Formula  Symmetry  System  Method  Result
Zn₂Au₂Ba₃P₄  P3̄m1  -  HSEsol  electronic DOS in a window of about ±0.4 eV centered on the Fermi energy 0.098 states/eV per atom
pyrite-type SnN₂ (001)  -  12.7 Å film  r2SCAN meta-GGA  electron affinity 3.72 eV
W₂P₃  C2/m  Se_P (site 1 of 3), 1 in 18  rev-vdW-DF2  electronic DOS in a window of about ±0.4 eV centered on the Fermi energy 0.363 states/eV per atom
rock-salt BaO  Fm-3m  Ge substituting for O, 1 in 27  r2SCAN meta-GGA  substitution energy 7.95 eV